{"compound": "Ca₄AsBiO", "space_group": "I4mm", "method": "DFT-r2SCAN", "electron effective mass [m0]": 0.27}